1. tetragonal Mn2CrGeC [I4/mcm], (001) face, CrGe-terminated, with 2 Mn beneath: r2SCAN vacuum work function 4.43 eV
2. monoclinic Fe4Mn8Y [Cm], (20-1) face, terminated by 2 Mn, with Mn beneath: r2SCAN vacuum work function 3.86 eV
3. LaRhAsN [P4/nmm], (100) surface, ending in LaRhAsN over LaRhAsN: r2SCAN vacuum work function 2.93 eV
4. monoclinic V4CaO8 [Cm], (010) face, V4CaO8-terminated, with V4CaO8 beneath: r2SCAN vacuum work function 4.62 eV